DFT results

formula & case & functional & density of states within about 0.2 eV of the Fermi level [states/eV per atom] \\
\hline
V₄WRu & (110) film, about 8 Å thick & r²SCAN & 0.940 \\